DFT results

Calculations on bromine-doped 2H-WSe$_2$ (P63/mmc) at a doping level of 5.0×10²⁰ atoms/cm³ (1.56% Se-site substitution) (bulk layered material, ordered neutral dopants, lattice constants fixed at pristine r2SCAN+rVV10 values, SOC neglected) with LAK on r2SCAN+rVV10 geometries (remark: not checked against measurements) yield a height of the conduction valley at 0.25 of the K-to-H distance above the conduction band minimum in the pristine host of 0.263 eV, a Δ energy of the conduction valley 0.25 of the way from K to H above the CBM, doped vs. undoped of 0.063 eV, a K valley depth below the valence band maximum (undoped host) of 0.223 eV and a change on doping of the energy by which the K valence valley sits below E$_V$ of -0.010 eV. With LAK on r2SCAN+rVV10 geometries, we obtain for nitrogen-doped 2H-WS$_2$ (P63/mmc) at a doping level of 3.7×10²⁰ atoms/cm³ (1% S-site substitution) (bulk layered material, ordered neutral dopants, lattice constants fixed at pristine r2SCAN+rVV10 values, SOC neglected) (remark: not checked against measurements) a height of the conduction valley at 0.25 of the K-to-H distance above the conduction band minimum in the pristine host of 0.164 eV and a Δ energy of the conduction valley 0.25 of the way from K to H above the CBM, doped vs. undoped of -0.039 eV. Calculations on 2H-MoSe2 (P63/mmc) with O on 1% of the Se sites (3.2×10²⁰ cm⁻³) (bulk layered crystal, periodic array of neutral dopants, at the undoped r2SCAN+rVV10 lattice, no spin-orbit coupling) with TASK on r2SCAN+rVV10 geometries (remark: not checked against measurements) yield a height of the conduction valley at 0.25 of the K-to-H distance above the conduction band minimum in the pristine host of 0.033 eV, a Δ energy of the conduction valley 0.25 of the way from K to H above the CBM, doped vs. undoped of -0.039 eV, a K valley depth below the valence band maximum (undoped host) of 0.329 eV and a change on doping of the energy by which the K valence valley sits below E$_V$ of 0.032 eV.